crystal & symmetry & theory & remark & orientationally averaged effective hole mass (harmonic average) [mₑ] \\
\hline
yttrium orthoaluminate (YAlO$_{3}$) & Imma, #74 & GLLB-SC & doubtful & 1.143 \\